PET-OMat-S (machine-learned potential) gives Si-site In in ordered Ge0.5Si0.5O2 (Cmmm, #65) (1 in 4) a substitutional energy of 5.95 eV. PET-OMat-S+D3(BJ) (machine-learned potential) predicts that S-site P (site 1 of 4) in ordered W0.75Mo0.25S2 (Pmm2, #25) (1 in 16) has a substitutional energy of 1.52 eV.